1. tetragonal rutile VO2, uniaxial strain ε = +1.5% along [110]: MACE-MPA-0 (machine-learned potential) strain energy 1.984 meV per atom, applied uniaxial stress (σ > 0 for tension) 3.712 GPa